Simulation summary

gaseous La(tBu)Cl2, name: (tert-butyl)dichlorolanthanum
functional: binary-encounter-Bethe (BEB) theory on Hartree-Fock orbitals with an ωB97M-V threshold
remark: not checked against measurements; Hartree-Fock's electronic state may differ from DFT's
maximum of the total ionization cross section σ_ion(E) for electron collisions: 22.2 Å²
electron energy at the ionization cross section maximum: 70 eV

polar orthorhombic (Pca21) HfO2 with Al on 12.5% of the cation sites and F on 6.25% of the anion sites, stress-free, one quasi-random Hf28Al4O60F4 cell, single domain, axis 1 the long one and 3 along the polarization as counted from fluorite
functional: r2SCAN+rVV10
remark: not checked against measurements; a more distorted form of the stress-free polar phase is lower
elastic stiffness coefficient c11 (Voigt notation): 283 GPa
elastic stiffness coefficient c22 (Voigt notation): 367 GPa
elastic stiffness coefficient c33 (Voigt notation): 388 GPa
elastic stiffness coefficient c23 (Voigt notation): 125 GPa
elastic stiffness coefficient c13 (Voigt notation): 72 GPa
elastic stiffness coefficient c12 (Voigt notation): 102 GPa

the reaction CHNH2* → NH2* + CH* on Si-terminated hexagonal MoSi2(10-11)
functional: r2SCAN+rVV10//rev-vdW-DF2
remark: the same calculation in rev-vdW-DF2 missed its lab check
activation barrier relative to the adsorbed reactant: 0.75 eV

Al in Fm-3m, no. 225, (111)[11-2] shear with a fixed superimposed hydrostatic pressure of 8 GPa, other stresses relaxed to their hydrostatic values, stress and strain in excess of the hydrostatic preload
functional: r2SCAN meta-GGA
remark: past the first instability in r2SCAN
shear component of the Cauchy stress at an imposed shear strain of 17.5%: 5.22 GPa
shear component of the Cauchy stress at an imposed shear strain of 21%: 5.12 GPa
shear component of the Cauchy stress at an imposed shear strain of 24.5%: 4.44 GPa

amorphous TiO₂ with 4.1×10¹⁴ OH/cm², reaction O-H* + TiCl4 → O-TiCl3* + HCl, in-plane cell area 1.46 nm²
functional: HSE06-D3(BJ)//r2SCAN+rVV10
remark: r2SCAN+rVV10 missed its lab check on barriers; a higher saddle may lie on the way; one patch of a glass that a learned potential made; the adsorbed molecule has a nearly broken bond
activation barrier from the adsorbed state: 0.50 eV

two-atom system of uncharged Cs and Ta in free space, state: lowest found, energy reference: free atoms
functional: scalar-relativistic LDA
remark: not checked against measurements; lacks spin-orbit coupling, which matters here
interatomic potential at 2 Å: 4.286 eV
interatomic potential at 2.2 Å: 1.218 eV
interatomic potential at 2.4 Å: -0.172 eV
interatomic potential at 2.6 Å: -0.925 eV
interatomic potential at 2.8 Å: -1.297 eV

wurtzite AlN in P6₃mc, no. 186, V_{Al}–V_{N} center, charge -1, spin 1/2, about Cs symmetry, nucleus: N with 4 Al at 1.85 to 1.91 Å, 1.85 Å from the atom with the most spin, mean of 2 alike, the lower in isotropic coupling's size of 2 such
functional: HSE06 hybrid DFT
integrated p spin density inside the atomic PAW sphere: 0.016 electrons

amorphous In-Ga-Zn oxide (In:Ga:Zn = 10:1:1), O atom (neighbours In at 2.11 Å (which has 6 O), In at 2.12 Å (4 O), In at 2.20 Å (5 O), In at 2.20 Å (6 O); 2.68 Å from the defect) at an O vacancy holding one H (charge +1; as H on metal; the missing O was bonded to 4 In; nearest metals In at 2.2 Å, In at 2.2 Å, In at 2.3 Å, In at 2.3 Å and In at 3.4 Å)
functional: r2SCAN ΔSCF
remark: not checked against measurements; a learned potential made the glass; without the cell's charged background, about 0.2 eV higher per unit of positive charge
O 1s XPS binding energy shift vs. the mean over O atoms in the defect-free film: 0.21 eV

a-SiO₂/a-InGaZnO₄ interface with a nearby oxygen vacancy, 0.7 Å into the amorphous InGaZnO4 from interface 2, total charge +1, reaction: H in the O vacancy → the vacancy + H on a nearby anion
functional: HISS + transition-state theory with a kT/h prefactor
remark: one path at one site in one model; the reactants have a lower arrangement; not checked against measurements
log10 of the ZPE-corrected forward rate constant in s⁻¹ at 125 °C: -5.9
log10 of the ZPE-corrected forward rate constant in s⁻¹ at 400 °C: 2.0

W_3 cluster supported on a WSe₂ monolayer, unreacted on the surface
functional: rev-vdW-DF2
remark: the same calculation in r2SCAN+rVV10 missed its lab check
energy of the heaped or upright form less the flat-lying form: 0.14 eV

baddeleyite-type HfO₂, C_{O}–F_{O} center, ground-state structure at each charge state q
functional: DD-r2SCAN
remark: not checked against measurements
relaxation volume at charge +2, Fermi level at the top of the valence band: 1.7 Å3
trace of the relaxation volume tensor for q = +2, EF at the CBM: 4.2 Å3

ZrO₂:(Al,F) in the polar Pca2₁ phase, 3.12% cation-site Al and 1.56% anion-site F, fully relaxed Zr₃₁AlO₆₃F supercell, one special quasi-random structure
functional: DFT-LDA
remark: not checked against measurements
BH: 218 GPa
Hill shear modulus, GH: 106 GPa

Ru in P63/mmc, Zr on Ru's site at the I1 stacking fault on (0001)
functional: r2SCAN meta-GGA
remark: not checked against measurements
ΔE_seg (site adjacent to the fault plane, nearest position, negative = segregation favored): -0.398 eV

alpha-quartz SiO2 in P3221, vacancy of Si next to interstitial H, charge -2, spin 1/2, about C1 symmetry
functional: r2SCAN on HSE06 geometries
spin population summed over all H atoms: 0.00 electrons
spin population summed over all O atoms: 1.00 electrons
spin population summed over all Si atoms: -0.01 electrons

gas-phase reaction BH2(OiPr) → BH + iPrOH
functional: ωB97M-V//PBE0-D3(BJ)
remark: not checked against measurements; the saddle lies below the separated products
one-step enthalpy of the transition state relative to the reactants at 298 K: 453.4 kJ mol⁻¹
ΔG‡ (298 K, 1 bar), one step: 450 kJ mol⁻¹
ΔG‡ (500 K, 1 bar), one step: 447 kJ mol⁻¹
ΔG‡ (700 K, 1 bar), one step: 444 kJ mol⁻¹

Σ13 (510)[001] symmetric tilt grain boundary in bcc Mo
functional: LAK + Landauer transport
remark: the same calculation in r2SCAN missed its lab check
resistance-area product: 0.621 fΩ m²
electron reflection coefficient R (mean): 42.6 %
conductance per area from the Landauer formula: 0.6859 ×10¹⁵ S/m²

TaCl₄ in C2/m, no. 12
functional: rev-vdW-DF2
remark: not checked against measurements
E_f: -1.49 eV per atom
lab value: formation enthalpy -705 kJ/mol (monoclinic, 298 K)

electron-impact ion-pair formation from gas-phase C₂H₅I giving CH₃CHI⁺ and H⁻, parent molecule: iodoethane
functional: CCSD(T)//ωB97X-D3(BJ)
remark: not checked against measurements
thermochemical threshold at 0 K: 11.08 eV

a-SiOₓ (x = 1.75, Si₄₀O₇₀ model), reaction Si-Si + HF → Si-F + H-Si of one molecule with one Si-Si bond, one typical site, d(Si–Si) = 2.32 Å, attacked Si bound to 3 O + 1 Si, leaving Si to 3 O + 1 Si, ∠(attacked–leaving–neighbor) = 104°, 114°, 115°
functional: r2SCAN+rVV10
remark: the glass is a bond-switching model
ΔE_ZPE (free gas + empty glass → pre-reactive complex): 0.07 eV
ZPE correction to ΔE_rxn (relative to the separated gas molecule and glass): 0.08 eV

*CH₂N → *CH₂ + *N on NbSi₂(10-12) (Si-terminated)
functional: r2SCAN+rVV10//rev-vdW-DF2
remark: not checked against measurements; the surface itself rearranges
energy of reaction with all species adsorbed separately: -0.59 eV

Ag at the Σ11 (113)[1-10] symmetric tilt grain boundary in fcc Ir, one solute atom per 0.86 nm²
functional: RPBE
remark: the same calculation in r2SCAN missed its lab check
min E_seg vs. substitutional solute in bulk Ir (E_seg < 0: segregation favored): -0.43 eV

overlayer of H atoms on HfSi(210) (Si termination, b < c < a), slab cell with a surface area of 1.07 nm²
functional: rev-vdW-DF2
remark: not checked against measurements; lies above a mixture of thinner and denser layers in rev-vdW-DF2
average formation energy per adsorbate with respect to H₂ gas, 9.4 adsorbates/nm²: -0.16 eV

Si(100)-(2×1), with one H on each dimer atom, then modified (H replaced by F: 1.7 per nm²), recoil ejection of F from the surface, kick along the outward normal to the F atom, which has 1 F-Si bond to the surface and is outermost, 1.18 nm² cell at 0 K
functional: PBEsol on r2SCAN geometries
remark: the same calculation in r2SCAN missed its lab check on differences between elements' cohesive energies
ΔE for removal of neutral F to infinity (all atoms frozen): 6.18 eV

3C-SiC in F-43m, no. 216, Ag_{Si} defect, neutral defect with 3 unpaired electrons, concentration 1 × 10²⁰ cm⁻³
functional: HSE06 (partly with r2SCAN force constants) + T-matrix and Boltzmann transport
remark: the same calculation in r2SCAN missed its lab check; leaves out scattering by the defect's spin or reorientation; from a small supercell, whose images affect the defect strongly
average phonon-defect scattering rate at 2 THz due to the mass difference only: 0.67 ns⁻¹
average phonon-defect scattering rate at 3 THz due to the mass difference only: 5.0 ns⁻¹
average phonon-defect scattering rate at 4 THz due to the mass difference only: 32 ns⁻¹
average phonon-defect scattering rate at 6 THz due to the mass difference only: 350 ns⁻¹
average phonon-defect scattering rate at 8 THz due to the mass difference only: 88 ns⁻¹
average phonon-defect scattering rate at 12 THz due to the mass difference only: 58 ns⁻¹